According to RPBE//rev-vdW-DF2, the reaction CH3NHCH* → CH3NHC* + H* on Ni(111) has an activation barrier from the adsorbed reactant of 0.05 eV.
According to RPBE//rev-vdW-DF2, the elementary step CHCHC(O)CCHC* + * → CCHC(O)CCHC* + H* on Mo(110) has an activation barrier from the adsorbed reactant of 0.92 eV.
At the optB88-vdW//rev-vdW-DF2 level, the reaction Ni(tmeda)Cl2* → Ni(CH3N(CH3)CH2CHN(CH3)CH3)Cl2* + H* on Ni-terminated δ-Ni2Si(100) (axes b < a < c) (tmeda: tetramethylethylenediamine) (remark: the same calculation in rev-vdW-DF2 missed its lab check) shows an activation barrier from the adsorbed reactant of 0.86 eV and an energy of the transition state relative to the gas-phase reactant of -1.83 eV.
According to optB88-vdW//rev-vdW-DF2, the dissociation of SiBrCl* into SiCl* and Br* on the Si-terminated TiSi(210) surface (lattice parameters b < c < a) (remark: the same calculation in rev-vdW-DF2 missed its lab check) has an activation barrier from the adsorbed reactant of 0.08 eV.
At the RPBE//rev-vdW-DF2 level, the splitting of surface-bound CH3NCH into surface-bound CH3N and CH on the Si-terminated (210) face of HfSi (b shortest, a longest) shows an activation barrier from the adsorbed reactant of 1.08 eV.
According to r²SCAN+rVV10//rev-vdW-DF2, the elementary step CH2C(O)CH2O* + * → CH2C(CH2)O* + O* on Cu(111) (remark: the same calculation in rev-vdW-DF2 missed its lab check) has an activation barrier from the adsorbed reactant of 1.13 eV.
At the RPBE//rev-vdW-DF2 level, *Al(CH3)3Br → *Al(CH3)3 + *Br on Al3Ti(110) (Al-terminated) (remark: only an estimate, as no saddle converged) shows an activation barrier from the adsorbed reactant of 0.15 eV.
According to rev-vdW-DF2, CH(ads) → C(ads) + H(ads) on Ru(0001) (remark: this method missed its lab check) has an activation barrier from the adsorbed reactant of 0.84 eV.
At the rev-vdW-DF2 level, the elementary step CH4* + * → CH3* + H* on Co(0001) (remark: this method missed its lab check) shows an activation barrier from the adsorbed reactant of 0.88 eV and an energy of the transition state relative to the gas-phase reactant of 0.76 eV.
According to r²SCAN+rVV10//rev-vdW-DF2, *AlH2Br → *AlH2 + *Br on Al3Ta(110) (Al-terminated) (remark: the same calculation in rev-vdW-DF2 missed its lab check) has an activation barrier from the adsorbed reactant of 0.70 eV and an energy of the transition state relative to the gas-phase reactant of -1.74 eV.
According to r²SCAN+rVV10//rev-vdW-DF2, the elementary step CH3CHCHC* + * → CH2CHCHC* + H* on Rh(111) (remark: the same calculation in rev-vdW-DF2 missed its lab check; the slab's lower magnetic state isn't used) has an activation barrier from the adsorbed reactant of 0.39 eV.
According to optB88-vdW//rev-vdW-DF2, the reaction cyclo[CH(SiCl2)CHCHCHCH]* → (Cp)* + SiCl2* on Ni/Si-terminated NiSi(111) (remark: the same calculation in rev-vdW-DF2 missed its lab check; the barrier may be too low, as DFT didn't follow the whole path) has an activation barrier from the adsorbed reactant of 0.44 eV.
According to rev-vdW-DF2, dissociation of adsorbed SiH2F2 into SiH2F* and F* on Si-terminated t-MoSi2(112) (tetragonal) (remark: this method missed its lab check) has an activation barrier from the adsorbed reactant of 0.75 eV and an energy of the transition state relative to the gas-phase reactant of 0.50 eV.
According to optB88-vdW//rev-vdW-DF2, the reaction SiN(CH3)2* → N(CH3)2* + Si* on Si-terminated ZrSi2(021) (axes c < a < b) (remark: the same calculation in rev-vdW-DF2 missed its lab check) has an activation barrier from the adsorbed reactant of 0.93 eV.
At the r²SCAN+rVV10//rev-vdW-DF2 level, loss of one Si atom from adsorbed SiCH3 to the surface, forming CH3* and Si*, on Al-terminated CuAl2(001) (θ phase) (remark: the same calculation in rev-vdW-DF2 missed its lab check) shows an activation barrier from the adsorbed reactant of 0.84 eV.
At the r²SCAN+rVV10//rev-vdW-DF2 level, dissociation of adsorbed SiCH3 into adsorbed CH3 and an adsorbed Si atom on Si-terminated TaSi2(10-12) (remark: the same calculation in rev-vdW-DF2 missed its lab check) shows an activation barrier from the adsorbed reactant of 1.75 eV.
According to RPBE//rev-vdW-DF2, the reaction [CH3][N]1[SiH]2[N]([CH3])[C]12[CH3]* → cyclo[C(CH3)N(CH3)SiHN(CH3)]* on Ir(111) (remark: a pose with a barely broken bond is lower; it probably has a faster way to split; further bonds break past the saddle) has an activation barrier from the adsorbed reactant of 0.34 eV.
At the RPBE//rev-vdW-DF2 level, the reaction SiCl2OCH3* → CH3O* + SiCl2* on Si-terminated NbSi2(10-12) shows an activation barrier from the adsorbed reactant of 0.39 eV.
At the rev-vdW-DF2 level, the decomposition of chemisorbed or physisorbed SiH3 to surface-bound SiH2 and H on Co/Si-terminated CoSi2(110) (remark: this method missed its lab check) shows an activation barrier from the adsorbed reactant of 0.17 eV.
At the optB88-vdW//rev-vdW-DF2 level, Al(CH3CH(CH2)CH3)(Cp)* → Al(Cp)* + CH3CH(CH2)CH3* on Al/Sc-terminated Al3Sc(111) (remark: the same calculation in rev-vdW-DF2 missed its lab check) shows an activation barrier from the adsorbed reactant of 0.73 eV.
At the optB88-vdW//rev-vdW-DF2 level, the formation of SiBr3* and an adsorbed bromine atom from SiBr4* on silicon-terminated C49-type TiSi2(021) (Miller indices for a < c < b) (remark: the same calculation in rev-vdW-DF2 missed its lab check) shows an activation barrier from the adsorbed reactant of 0.22 eV and an energy of the transition state relative to the gas-phase reactant of -0.34 eV.
At the optB88-vdW//rev-vdW-DF2 level, the reaction CH2OH(a) → HCHO(a) + H(a) on IrSi(011), Si termination, b < a < c axis convention (remark: the same calculation in rev-vdW-DF2 missed its lab check) shows an activation barrier from the adsorbed reactant of 0.51 eV.
According to RPBE//rev-vdW-DF2, the reaction CH2CHCC* → CHCHCC* + H* on Si-terminated PtSi(011) (axes b < a < c) (remark: the surface itself rearranges) has an activation barrier from the adsorbed reactant of 0.95 eV.
According to RPBE//rev-vdW-DF2, the reaction Ta(N(CH3)2)2(NH3)* → Ta(N(CH3)2)2* + NH3* on N-terminated ε-TaN(10-11) has an activation barrier from the adsorbed reactant of 0.47 eV.